Computed values

Calculations on the gas-phase ligand-exchange TS for IrF6 + BCl3 → IrClF5 + BCl2F (quartet path, step 1 of 2) with ωB97X-D3(BJ) yield an Ir-F bond length (bond that breaks during the reaction) of 2.13 Å, a MBO(Ir–F) for the bond broken during the reaction of 0.24, a B-Cl bond length (bond that breaks during the reaction) of 2.44 Å, a MBO(B–Cl) for the bond broken during the reaction of 0.35, an Ir–Cl separation for the bond created by the reaction of 3.53 Å and a Mayer bond index of the Ir-Cl bond that the reaction creates of 0.03.
Calculations on the gas-phase dissociation HfCl2(OEt)⁺ → HfCl2 + OEt⁺ (rearranged) with ωB97M-V//ωB97X-D3(BJ) (remark: not checked against measurements) yield an energy of dissociation at 0 K of 4.32 eV.
With ωB97M-V//r2SCAN+rVV10, we obtain for the reaction O-SiMe3* + H2O2 → O-SiMe2(OMe)* + H2O (oxidant's insertion; following O-H* + SiMe3(NMe2) → O-SiMe3* + HNMe2; the grafted Si is bonded to one O of the surface) on α-cristobalite SiO2(101) with 4.9 single Si-OH groups per nm² (1.63 nm² supercell) (remark: not checked against measurements) an adsorption energy prior to reaction, negative for binding of -0.67 eV, an E_rxn (separated products vs. separated reactants) of -3.65 eV, an E(separated products, best site found) − E(separated reactants) of -3.85 eV, a reaction energy from separated reactants to adsorbed products, before desorption of -4.31 eV and an energy of desorption of the gaseous product of 0.66 eV.
With HSE06 on r2SCAN geometries, we obtain for an O atom (neighbours Ga at 1.82 Å (which has 4 O), Ga at 1.87 Å (4 O), Ga at 1.91 Å (3 O); 2.91 Å from the defect) at an O vacancy (charge +1; the missing O was bonded to 4 Ga; nearest metals Ga at 1.9 Å, Ga at 2.1 Å, Ga at 2.4 Å, Ga at 2.4 Å and Ga at 3.2 Å) in amorphous In-Ga-O with In:Ga = 1:5 (remark: a learned potential made the glass; this form is never the stable one in HSE06) a s-orbital spin population in the atom's PAW sphere of 0.009 electrons and a p-orbital spin population in the atom's PAW sphere of 0.044 electrons.